Calculated properties

[PBE0-D3(BJ) on r2SCAN+rVV10 geometries] HfO2 (amorphous), one H2 molecule, at one cell's bottleneck, in a ring of 4 Hf and 4 O atoms, centred 1.28 Å from the nearest atom of the undisturbed glass, closest contact H to O 1.48 Å (remark: not checked against measurements; a learned potential made the glass; bonds of the glass change; for the intact gas, which may also react with the glass): overall permeation barrier along the optimal minimum-energy path (MEP) through the glass, referenced to the isolated gas species = 2.35 eV, diffusion energy barrier ΔE_diff (top of the easiest pathway through the glass, with the lowest-energy site as zero) = 2.04 eV
[r2SCAN meta-GGA] W at the Mo(110)/TiN(001) coincidence interface, substituting for Mo 3.2 Å from the interface plane, one solute atom per 0.84 nm², matched at 12:10 surface cells, rotated by 26.2°, TiN strained by -1.9% and -4.1% (remark: not checked against measurements; an idealized interface, with no sites tried inside the TiN): energy change on moving the solute from a substitutional site in bulk Mo to the segregation site = 0.06 eV